Calculated properties

| Formula | Symmetry | Method | Net magnetic moment [μB/atom] |
|---|---|---|---|
| CrIr5P | P4/mmm | DFT (r2SCAN) | 0.18 |
| Mg2VIr3 | Cmmm | DFT (r2SCAN) | 0.00 |
| InAuTiHf | P4mm | DFT (r2SCAN) | 0.23 |
| ZnAu6V | P4/mmm | DFT (r2SCAN) | 0.00 |
| V2Mn5Pb3O16 | P-3m1 | r2SCAN+U | 0.73 |
| CaEu2NbO6 | P21/c | DFT (r2SCAN) | 0.00 |
| NbFeNiO4F2 | Pm | r2SCAN+U | 0.00 |
| CrMnBiO6 | P4_2nm | r2SCAN+U | 0.00 |
| Zr2FeS4 | Cm | DFT (r2SCAN) | 0.00 |
| Zr2MnNaF11 | C2/m | r2SCAN+U | 0.00 |
| AlIn2Ba8 | Immm | DFT (r2SCAN) | 0.10 |
| GaTiMn2 | P4/mmm | DFT (r2SCAN) | 0.89 |